Computed values

Ga6PAs5 (space group C2), +3% uniaxial strain along [100], other dimensions held by HSE06 => mean electron effective mass 0.06 m_e
Ca2O8SnTi2 (space group C2/m), +3% [001] uniaxial strain, lateral dimensions fixed by HSE06 (remark: doubtful) => mean electron effective mass 1.96 m_e
BrI2PbTl (space group Pmmm), P = 2 GPa by r2SCAN (remark: doubtful) => mean electron effective mass 0.54 m_e
F6SnSr (space group R-3m) by r2SCAN => mean electron effective mass 0.59 m_e
triple perovskite barium nickel niobate, uniaxial strain ε = -2.25% along [11-20] by r2SCAN (remark: doubtful) => mean electron effective mass 1.22 m_e
BiO7SbTe2 (space group C2/m) by PBEsol (remark: doubtful) => mean electron effective mass 0.73 m_e
Br6C4 (space group R-3m), P = 4.5 GPa by r2SCAN+D3(BJ) => mean electron effective mass 0.89 m_e
Sr6TeS4Se (space group C2/m) by HSE06 (remark: doubtful) => mean electron effective mass 0.40 m_e
Ca2N4TiZr (space group P4mm) by r2SCAN (remark: doubtful) => mean electron effective mass 0.37 m_e
Y4C3 (space group I-43d) by GLLB-SC => mean electron effective mass 0.29 m_e
C14H14N4O4 (space group P-1), +1.5% isotropic strain within the (001) plane by r2SCAN+D3(BJ) (remark: doubtful) => mean electron effective mass 3.31 m_e
post-perovskite MgGeO3 (space group Cmcm) by LAK => mean electron effective mass 0.31 m_e
inverse spinel magnesium orthotitanate (space group Imma), -1.5% isotropic strain within the (001) plane by PBEsol => mean electron effective mass 1.33 m_e
GeSc2Te4 (space group I-4), constrained to the GeIn2Te4 lattice by r2SCAN => mean electron effective mass 0.81 m_e
silver phosphide (space group Pm-3m) by optB88-vdW => mean electron effective mass 0.31 m_e
wurtzite cadmium selenide (space group P6_3mc), +6.75% shear, axes [11-20] and [0001] by PBEsol+D3(BJ) => mean electron effective mass 0.07 m_e; vs measured: unstrained CdSe (P63mc): electron mass = 0.13 m_e (mean value)